Simulation summary

LuCuP2 in P4/nmm
functional: r2SCAN
density: 7.799 g/cm³
nearest-neighbor distance averaged over all atoms: 2.536 angstrom
lattice parameter a: 3.654 angstrom
lattice constant c: 9.582 angstrom
average distance from the P site to its first coordination shell: 2.608 angstrom